Calculated properties

Within DFT (r2SCAN), Ba5CAs2 (Pnma) is found to have a computed band-gap energy of 0.80 eV.

Within DFT (r2SCAN), MgGa2TiO6 (R3) is found to have a computed band-gap energy of 3.67 eV.